DFT results

With r²SCAN, we obtain for YAcW2N6 (space group C2/c) an electron density of states mass of 3.9 m_e, an effective density of conduction states at 300 K of 1.9e+20 per cm³, a distance to the next conduction band of 0.00 eV, a hole mass of 1.4 m_e, a hole density of states mass of 1.5 m_e and an effective density of valence states at 300 K of 4.5e+19 per cm³.

With r²SCAN, we obtain for PbRu2O6 (space group P-31m) a formation energy of -1.17 eV/atom.